Simulation summary

Formula; Symmetry; System; Method; Remark; Result; lab value
Y3Sc2InN6; P3m1; -0.5% biaxial strain in the (0001) plane; PBE; -; volume 13.3 Å³ per atom; -
MgFe3Hg3O8; C2/m, No. 12; -; r²SCAN; -; largest spin moment on one atom 4.030 μB; -
AuGa4; Ccce; -; PET-OMat-S (machine-learned potential); -; energy of formation -0.11 eV per atom; -
Rb2La2Sb2O; Imm2; -; PBE+D3(BJ); doubtful: it includes the strain energy of another functional's geometry; energy of formation -1.16 eV per atom; -
CdSnPAs; R3m; -2.4% uniaxial strain along [0001]; PBEsol; -; "density of states within about 0.2 eV of the Fermi level 0.224 states/eV per atom; mean Fermi velocity 3.672 10⁵ m/s; energy relative to the unstrained cell 3.657 meV/atom; uniaxial stress, positive in tension -1.751 GPa"; -
Ba3NP; Pm-3m, No. 221; -; PBEsol; -; bulk modulus 43 GPa; -
CsCl-type caesium fluoride; Pm-3m, No. 221; -; PBE+D3(BJ); -; static permittivity 20.6; CsF (NaCl structure, Fm-3m): static permittivity 8.08 (300 K, 500 Hz to 20 MHz)
Li3Al2; R-3m, No. 166; -; SCAN; -; density of states within about 0.2 eV of the Fermi level 0.186 states/eV per atom; -
zirconium(IV) selenide; Fm-3m, No. 225; -; LDA; -; mean Fermi velocity 3.523 10⁵ m/s; -
Mn3Co4; R-3m, No. 166; ε_biax = -1% in the (0001) plane; LDA; -; strain normal to the (0001) plane 0.474 %; -
Ni3Hg2Ga; P4/mmm; +1.5% uniaxial strain along [110], other dimensions held; PBE; -; "density of states within about 0.2 eV of the Fermi level 0.579 states/eV per atom; energy relative to the unstrained cell 1.628 meV/atom; uniaxial stress, positive in tension 2.585 GPa"; -
Co2RuPdSi8; Pmm2, No. 25; -; AM05; -; density of states within about 0.4 eV of the Fermi level 0.394 states/eV per atom; -
10H-carborundum; P3m1, No. 156; 10 GPa; GFN1-xTB (tight binding); -; theoretical band gap 2.28 eV; SiC (8H, P63mc) at ambient pressure: band gap 2.86 eV (indirect, exciton gap)
Cr3Ge; Pm-3m, No. 221; ε_biax = -2.25% in the (111) plane; PBE; doubtful: the average over energy may be far from the value at the Fermi level itself, and can even change the other way; density of states within about 0.2 eV of the Fermi level 1.357 states/eV per atom; -
cesium sodium lanthanum chloride; P4/mmm, No. 123; 6 GPa; r²SCAN; -; "lattice constant a 7.268 Å; lattice constant c 5.313 Å; density 3.788 g/cm³; mean distance to the nearest neighbour 2.771 Å; shortest distance from Cs to its first shell of neighbours 3.634 Å; longest distance from Cs to its first shell of neighbours 3.697 Å"; Cs2NaLaCl6 (elpasolite, Fm-3m): density 3.26 g/cm³ (single crystal, Ce-doped)
Ta6C2N; P312, No. 149; ε_biax = +1.5% in the (0001) plane; PBE; -; "density of states within about 0.2 eV of the Fermi level 0.335 states/eV per atom; energy relative to the unstrained cell 9.212 meV/atom; mean in-plane stress, positive in tension 6.952 GPa"; -